Computed values

| Compound | System | Functional | Remark | 0 K thermochemical limit for the reaction [eV] |
|---|---|---|---|---|
| the gas-phase dissociative ionization e⁻ + Sn(NHMe)(NEtMe) → Sn(NEtMe)⁺ + NHMe + 2 e⁻ | - | r2SCAN-D4//ωB97X-D3(BJ) | not checked against measurements | 8.87 |
| gas-phase ion-pair formation e⁻ + CuH(hfac) → CuH⁺ + hfac⁻ + e⁻ | hfac: hexafluoroacetylacetonato | r2SCAN-D4//ωB97X-D3(BJ) | not checked against measurements | 8.56 |